Task: estimate the DFT-PBE result for cubic BaCl2 [#225] (+1.5% [001] uniaxial strain, lateral dimensions fixed).
Answer: mean distance to the nearest neighbour 3.208 Å, shortest distance from Cl to its first shell of neighbours 3.208 Å and longest distance from Cl to its first shell of neighbours 3.208 Å

Q: What does DFT-PBEsol give for a sheet of ZrS2 (on the lattice of SnS2)?
A: The mean distance to the nearest neighbour is 2.552 Å, the height between the outermost atoms is 2.888 Å and the mean distance from the Zr site to its 6 nearest neighbours is 2.552 Å.

Q: What does DFT-PBEsol give for GeSn5 [P3m1] (-4.5% uniaxial strain along [0001], other dimensions held)?
A: The mean distance to the nearest neighbour is 2.697 Å, the shortest distance from Ge to its first shell of neighbours is 2.600 Å and the longest distance from Ge to its first shell of neighbours is 2.699 Å.

Q: What does DFT-PBE give for V3Cr3Ga2 [#25] (+2.25% shear, axes [001] and [010])?
A: The mean distance to the nearest neighbour is 2.375 Å, the shortest distance from Cr to its first shell of neighbours is 2.238 Å and the longest distance from Cr to its first shell of neighbours is 2.915 Å.

Q: What does DFT-r2SCAN give for A15 V3Ge [Pm-3n] (-4.5% biaxial strain in the (001) plane, other dimensions held)?
A: The mean distance to the nearest neighbour is 2.324 Å, the shortest distance from Ge to its first shell of neighbours is 2.547 Å and the longest distance from Ge to its first shell of neighbours is 2.610 Å.

Task: estimate the DFT-PBEsol result for ordered CdSn0.5Ge0.5O3 [#146] (in the unit cell of Zn2SnGeO6).
Answer: mean distance to the nearest neighbour 1.921 Å and mean distance from the Cd site to its 3 nearest neighbours 2.114 Å

Task: estimate the rev-vdW-DF2 result for MnCl2 [#166] (in the unit cell of NiCl2).
Answer: mean distance to the nearest neighbour 2.472 Å and mean distance from the Mn site to its 6 nearest neighbours 2.472 Å

Task: estimate the DFT-PBE result for CuMnO2 [P-1] (+3% uniaxial strain along [001], other dimensions held).
Answer: mean distance to the nearest neighbour 1.897 Å, shortest distance from Cu to its first shell of neighbours 1.883 Å and longest distance from Cu to its first shell of neighbours 1.883 Å

Task: estimate the DFT-r2SCAN result for LaLuSc2O6 [#164] (+1% equibiaxial strain in (0001), other strain components zero).
Answer: mean distance to the nearest neighbour 2.124 Å, shortest distance from Sc to its first shell of neighbours 2.032 Å and longest distance from Sc to its first shell of neighbours 2.123 Å

Q: What does DFT-PBEsol give for ordered Cd0.5Hg0.25Zn0.25S [#156] (-3% [11-20] uniaxial strain, lateral dimensions fixed)?
A: The mean distance to the nearest neighbour is 2.428 Å, the shortest distance from Cd to its first shell of neighbours is 2.483 Å and the longest distance from Cd to its first shell of neighbours is 2.500 Å.

Task: estimate the DFT-PBEsol result for GaBO2S [#46] (+1.2% shear, axes [010] and [001]).
Answer: mean distance to the nearest neighbour 1.668 Å, shortest distance from B to its first shell of neighbours 1.366 Å and longest distance from B to its first shell of neighbours 1.411 Å

Task: estimate the DFT-PBE result for ScCo4Si [#187] (in the unit cell of YCo4Si).
Answer: mean distance to the nearest neighbour 2.456 Å and mean distance from the Sc site to its 18 nearest neighbours 3.065 Å